formula  space group  functional  elastic Debye temperature θ$_{D}$ [K]
Cd$_{2}$MgSeTe$_{2}$  P3m1, No. 156  PBE  175.2